1. bare Cu(100), surface Cu atom (bonded to 8 Cu, and to Si of the adsorbate; level with the adsorbate-free surface's top heavy atom) beside reacted trisilylamine (split into H8NSi3 (on Cu) and H (on Cu)), coverage 0.99 per nm²: r2SCAN+rVV10 (remark: other products may be lower) minimum bond distance r_min(Cu–Cu) 2.46 Å, longest Cu-Cu bond distance 2.54 Å, interatomic distance of the Cu-Si bond (substrate to adsorbate) 2.55 Å